At the vdW-DF2 level, Li₆BiSb (C2/m) (remark: doubtful: it includes the strain energy of another functional's geometry) shows a mixing energy relative to Li₃Bi and Li₃Sb in the P63/mmc structure of 1.160 meV atom⁻¹.